We ran ωB97X-D3(BJ) on gaseous SbS2⁺ (singlet, rearranged, cation of: antimony disulfide) and found that its harmonic frequency ω_1 (of 3 modes, lowest first) is 362 cm^-1, its harmonic frequency ω_2 (of 3 modes, lowest first) is 370 cm^-1 and its harmonic frequency ω_3 (of 3 modes, lowest first) is 558 cm^-1.

When an extra O atom in amorphous W4N (in one cell, at the most stable site, with nearby atoms W 2.01, W 2.02, W 2.07, W 2.10 Å away) is calculated with DFT-r2SCAN (remark: a learned potential made the glass), the lowest of the three normal-mode frequencies of oxygen in a rigid host is 452 cm^-1, the middle of the three O normal-mode frequencies in a rigid host is 462 cm^-1 and the highest of the three normal-mode frequencies of oxygen in a rigid host is 701 cm^-1.

When single Fe atom on free-standing monolayer 1H-WSe2 with a single W vacancy is calculated with r2SCAN+rVV10 (remark: not checked against measurements; the atom falls into the opening, which then holds it; leaving the opening costs more), the ΔE‡ for downward passage through the sheet, relative to the landing site on the upper face is 0.00 eV and the penetration barrier from below, relative to the landing site is 0.00 eV.

When Be-Hf co-doped h-BN-like AlN (16.7% Be, 16.7% Hf of cation sites), constrained to be planar (stress-free, one quasi-random Al32Be8Hf8N48 cell) is calculated with DFT (LDA) (remark: the same calculation in HSE06 missed its lab check), the calculated band gap Eg (counting any defect levels) is 0.7 eV.

When HfCp(NMe2)3 adsorbed on bare MgO(100) (coverage 0.71 per nm², intact) is calculated with r2SCAN+rVV10, the Bader charge on the adsorbate (net, positive for electron loss) is -0.14 e and the adsorbate-induced shift of the vacuum level is -0.57 eV.

When SiF(a) + H(a) → HF(a) + Si(a) on Rh(111) is calculated with optB88-vdW//rev-vdW-DF2 (remark: the same calculation in rev-vdW-DF2 missed its lab check), the E_act vs. separately adsorbed reactants is 2.32 eV.

When an isolated pair of neutral Cs and Hg atoms (lowest electronic state found, relative to the separate atoms) is calculated with scalar-relativistic ωB97M-V (remark: not checked against measurements), the interaction energy at a separation of 0.4 Å is 9220.0 eV, the interaction energy at a separation of 0.45 Å is 6469.3 eV, the interaction energy at a separation of 0.5 Å is 4697.7 eV, the interaction energy at a separation of 0.6 Å is 2632.6 eV, the interaction energy at a separation of 0.7 Å is 1530.6 eV and the interaction energy at a separation of 0.8 Å is 935.0 eV.

We ran HISS + one-dimensional multiphonon theory with HSE06 coupling on a vacancy of O in wurtzite ZnO (space group P63mc) (net spin 0 μB at charge +2 and 1 μB at charge +1) (remark: one charge is never the lowest (negative U); from an extrapolated curve; near or past the s-wave limit, so it only shows fast capture; such values missed their lab check badly, and real capture can be far faster) and found that its electron capture cross section by direct multiphonon emission at room temperature for the defect in charge state +2 is 1.3e-11 cm².

We ran HSE06 on r2SCAN+rVV10 geometries on w-AlN (stress-free, uniform polarization reversal through the layered hexagonal structure) and found that its calculated band gap Eg (at the transition state) is 4.7 eV.

We ran RPBE on rescaled r2SCAN geometries on a substrate-free layer, 1.35 nm thick, parallel to the (11-20) plane of Ru (space group P63/mmc) (10 atomic layers) (remark: functionals differ widely on its moments) and found that its maximum atomic magnetic moment is 0.50 μB, its algebraically smallest magnetic moment on any atom (largest moment defined as positive) is 0.00 μB and its net total of the atom-resolved magnetic moments (20-atom cell) is 2.04 μB.

We ran r2SCAN-D4/SMD//B3LYP-D4 with 12 explicit outer waters on the aqueous half-reaction [CeF(H2O)7]³⁺ + e⁻ ⇌ [CeF(H2O)7]²⁺ (remark: the method's mean absolute error on like measurements is 0.30 V; a structure keeps a stray imaginary mode; Ce's f orbital was held fixed, which can move it by several kJ/mol) and found that its standard reduction potential vs. SHE is 0.98 V.

When the first transition state in the aqueous cleavage of the Si-O bond of Si(CH3)(OH)2-OSiH3 (a cluster model of a low-k organosilicate) by NH2O⁻ (3 further explicit waters, etchant at 1 mol/L, associative path; at this point: Si-O forms) is calculated with B3LYP-D4/C-PCM, the Si–O distance to the leaving group is 1.710 Å, the unsigned wavenumber of the imaginary mode is 112 cm^-1, the forming Si–O bond distance is 2.252 Å and the forming bond–leaving group bond angle is 176 °.

When interstitial H in amorphous Ga-Zn oxide (Ga:Zn = 5:1) (174-atom sample no. 2) is calculated with HSE06 + transition-state theory with r2SCAN prefactors (remark: a learned potential made the glass; the activation energy is too high, to judge by measurements), the log10 of the defect diffusion coefficient in cm²/s for charge state +1 at 100 °C is -14.2, the log10 of the defect diffusion coefficient in cm²/s for charge state +1 at 200 °C is -11.7, the log10 of the defect diffusion coefficient in cm²/s for charge state +1 at 300 °C is -10.1 and the log10 of the defect diffusion coefficient in cm²/s for charge state +1 at 400 °C is -9.0.

We ran DFT-r2SCAN on wurtzite Al0.67Sc0.33N doped with Hf (18.8% of cation sites), charge-compensated by cation vacancies (6.25% of cation sites) (stress-free, one quasi-random Al20Sc16Hf9N48 cell, single domain) (remark: the same calculation in r2SCAN+rVV10 missed its lab check) and found that its piezoelectric coefficient d33 is 107.1 pm/V, its piezoelectric coefficient d31 is -35.4 pm/V, its piezoelectric coefficient d15 is -0.4 pm/V and its d33,f (clamped film, along c) is 35.69 pm/V.

When Ir(Si) in α-quartz SiO2 (space group P3221) (in its lowest form at each charge) is calculated with DFT-HSE06 (remark: not checked against measurements), the charge-state +1 relaxation volume, Fermi level pinned to the valence band edge is -1.3 Å^3, the relaxation volume ΔV_rel of the +1 charge state, Fermi energy at the conduction band edge is 15.5 Å^3, the formation energy shift per percent of tensile biaxial (001) strain, q = +1, at EF = EV is 33 meV/%, the minimum ∂E_form/∂ε over orientations, uniaxial tension along [100] with lateral relaxation, charge state +1, Fermi level at Ev is -2 meV/% and the maximum strain derivative of the defect formation energy over orientations, uniaxial tension along [100], charge state +1, Fermi level at the VBM is 50 meV/%.

When Cu4Sc3Ge4 (space group Immm) (r2SCAN structure, axes a < b < c) is calculated with r2SCAN with spin–orbit coupling, the ρ₀λ product along a (constant mean free path approximation) is 22.7 ×10⁻¹⁶ Ω m², the ρ₀λ product along b (constant mean free path approximation) is 27.0 ×10⁻¹⁶ Ω m², the ρ₀λ product along c (constant mean free path approximation) is 49.5 ×10⁻¹⁶ Ω m² and the ρλ product (constant mean free path, from the direction-averaged conductivity) is 29.7 ×10⁻¹⁶ Ω m².

When the reaction Al(CH2CHCH2)(C2H5)2* → Al(CH2CHCH2)(C2H5)* + C2H5* on Al/Rh-terminated RhAl(110) is calculated with harmonic transition-state theory on RPBE//rev-vdW-DF2, the log10 of the forward rate constant in s⁻¹ at 200 °C is 12.9, the log10 of the forward rate constant in s⁻¹ at 300 °C is 13.1, the log10 of the forward rate constant in s⁻¹ at 400 °C is 13.1 and the log10 of the probability of reaction per surface impingement from the gas at 300 °C is -2.1.

We ran ωB97X-D3(BJ) on the Hf(CH3CH2NCH3)4···SiH3OH reactant complex on the gas-phase pathway to Hf(CH3CH2NCH3)3(OSiH3) + CH3CH2NHCH3 (singlet; second reactant: a molecular model of a lone silanol, in its smallest model; surface modeled: silica) and found that its d(Hf–N) for the bond broken by the reaction is 2.06 Å, its Mayer bond order of the Hf–N bond broken in the reaction is 1.03, its d(H–O) for the bond broken by the reaction is 0.96 Å, its Mayer bond order of the H–O bond broken in the reaction is 0.92, its r(Hf–O) for the bond made in the reaction is 2.23 Å and its Hf–O Mayer BO (bond made in the reaction) is 0.38.

We ran scalar-relativistic ωB97M-V on the silicon–iron neutral-atom pair in isolation (lowest electronic state found, relative to the separate atoms) (remark: not checked against measurements) and found that its interaction energy at a separation of 0.2 Å is 7002.8 eV, its interaction energy at a separation of 0.25 Å is 4479.0 eV, its interaction energy at a separation of 0.3 Å is 2936.9 eV, its interaction energy at a separation of 0.35 Å is 1981.9 eV, its interaction energy at a separation of 0.4 Å is 1385.6 eV and its interaction energy at a separation of 0.45 Å is 999.0 eV.

We ran HSE06 on r2SCAN geometries on an O atom (neighbours Zn at 1.91 Å (which has 3 O), Zn at 1.93 Å (4 O), Zn at 2.07 Å (4 O), In at 2.24 Å (5 O); 2.7 Å from the defect) at an O vacancy (charge +1; the missing O was bonded to 2 In, 1 Ga and 1 Zn; nearest metals Ga at 1.9 Å, Zn at 2.0 Å, In at 2.2 Å, In at 2.3 Å and Ga at 3.7 Å) in amorphous InGaZnO4 quenched at 270 K/ps (remark: a learned potential made the glass; it may ionize in a larger cell; this form is never the stable one in HSE06) and found that its s-projected atomic spin population (PAW sphere) is 0.008 electrons and its α minus β p-electron population in the atom's PAW sphere is 0.023 electrons.

We ran harmonic transition-state theory on r2SCAN+rVV10//rev-vdW-DF2 on the reaction Ir(hfac)(CO)* → Ir(hfac)* + CO* on Ir(211) (hfac: hexafluoroacetylacetonate) (remark: the same calculation in rev-vdW-DF2 missed its lab check on barriers) and found that its log10 of the forward rate constant in s⁻¹ at 200 °C is 10.7, its log10 of the forward rate constant in s⁻¹ at 300 °C is 11.2, its log10 of the forward rate constant in s⁻¹ at 400 °C is 11.6 and its 300 °C reverse rate constant per site at unit coverages, log10(k/s⁻¹) is 6.9.

We ran DFT-PBEsol on a step running parallel to [011] on Al-terminated (100) terraces of AlNi (space group Pm-3m) (unreconstructed, one layer high, from the vicinal (6 -1 1) surface with terraces 12.2 Å wide, second lowest-energy edge termination in PBEsol at midway chemical potentials, whose least coordinated atom is Al with 6 neighbours, stoichiometric, mean over the Ni atoms with 13 neighbours within 2.98 Å) and found that its outward displacement from the bulk position normal to the vicinal surface is 0.05 Å, its average change from bulk in the lengths of bonds to neighboring atoms is 0.1 % and its centre of gravity of the occupied d states referenced to the Fermi energy is -2.41 eV.

We ran RPBE//rev-vdW-DF2 on SiH2Cl2* dissociation to SiHCl2* and H* on the Co/Si-terminated CoSi(100) surface at a preadsorbed Co coverage of 20.5 nm⁻² (1.17 nm² cell) (remark: not checked against measurements; it may split as it lands; an adsorbed state may be short-lived) and found that its reaction energy relative to isolated adsorbed species, without coadsorbate interactions is -1.87 eV.

We ran one-shot HSE06 on r2SCAN+rVV10 orbitals and geometries on an m-Hf0.5Zr0.5O2 (100) slab in vacuum (P21/c, 6 cation layers) (Hf and Zr in alternate planes, at +3% biaxial strain, bare) (remark: not checked against measurements) and found that its γ_surf (mean of both faces, relative to the equally strained crystal) is 1.6 J/m^2, its total energy minus that of the strain-free bulk P21/c structure is 561.7 meV per cation and its energy of the corresponding bulk at the same strain with respect to unstrained monoclinic (P21/c) bulk is 76.8 meV per cation.

We ran rev-vdW-DF2 on atomic Br surface species on the Si-terminated (10-12) face of NbSi2 and found that its vibrational zero-point energy change accompanying adsorption is 0.02 eV, its Bader charge on the adsorbate (net) is -0.58 e, its work function change upon adsorption at one adsorbate per 1.53 nm² is -0.10 eV and its upper end of the adsorbate's harmonic vibrational spectrum is 165 cm^-1.

When anatase-phase TiO2 in which hafnium replaces 1 of the titanium atoms in 8 formula units ((101) film at -2% biaxial strain, space group Cm, the ideal anatase cell's axes) is calculated with DFT-PBEsol (remark: the same calculation in r2SCAN+rVV10 missed its lab check; the cell is polar, so this may be a frozen ferroelectric's response; r2SCAN+rVV10 missed a lab check of how strain shifts anatase's soft mode), the soft-mode frequency along the a axis is 103 cm^-1, the soft-mode frequency (E ∥ b) is 132 cm^-1, the soft-mode frequency ωs in the c direction is 301 cm^-1, the soft-mode fraction of the ionic dielectric constant along a is 0.11, the fractional soft-mode contribution to ε_ion along b is 0.14 and the c-axis soft-mode contribution normalized to the c-axis ionic dielectric constant is 0.29.

We ran RPBE on r2SCAN geometries on Au(i) in MoSi2 (space group I4/mmm) (remark: not checked against measurements; may not be converged with the cell's size) and found that its dissolution energy of Au, referenced to bulk Au is 5.63 eV.

We ran ωB97M-V//PBE0-D3(BJ) on the gas-phase reaction Ru(dmae)2 → Ru(dmae) + dmae (dmae: 2-dimethylaminoethoxo) (remark: not checked against measurements; a ground state's spin is unsure) and found that its bond-breaking enthalpy at 298 K is 500.8 kJ mol⁻¹, its G(products) − G(reactants) at 298 K and 1 bar is 434 kJ mol⁻¹, its G(products) − G(reactants) at 500 K and 1 bar is 387 kJ mol⁻¹ and its G(products) − G(reactants) at 700 K and 1 bar is 341 kJ mol⁻¹.

When Al(Me-amd)I2(ads) → AlI2(ads) + Me-amd(ads) on CoAl(110) (Al/Co-terminated) (Me-amd: N,N'-dimethylacetamidinate) is calculated with optB88-vdW//rev-vdW-DF2 (remark: this method puts whole depositions too far uphill; an adsorbate has partly split; a bond is so stretched that an adsorbate may be little more than its pieces), the reaction energy relative to isolated adsorbed species, without coadsorbate interactions is 0.58 eV.

When free-standing 2H-phase MoSe2 monolayer with one Se atom replaced by CN is calculated with r2SCAN+rVV10 (remark: a lower bound, as the guest's own compounds aren't counted; not checked against measurements), the formation energy in the neutral charge state in the Mo-rich limit, with C referenced to graphite and N to gas-phase N2 is 2.20 eV and the formation energy in the neutral charge state in the Se-rich limit, with C referenced to graphite and N to gas-phase N2 is 3.22 eV.

When the aluminum–titanium neutral-atom pair in isolation (lowest electronic state found, relative to the separate atoms) is calculated with scalar-relativistic r2SCAN (remark: not checked against measurements), the interaction energy at a separation of 0.15 Å is 10030.7 eV, the interaction energy at a separation of 0.2 Å is 5737.2 eV, the interaction energy at a separation of 0.25 Å is 3616.9 eV, the interaction energy at a separation of 0.3 Å is 2471.3 eV, the interaction energy at a separation of 0.35 Å is 1730.2 eV and the interaction energy at a separation of 0.4 Å is 1210.3 eV.

When the gas-phase reaction MoH2(EtCp)2 → Mo(EtCp)2 + H2 is calculated with PBE0-D3(BJ) (remark: not checked against measurements), the ΔH_rxn at 298 K is 110.2 kJ mol⁻¹ and the reaction entropy at 298 K and 1 bar is 139 J/(mol K).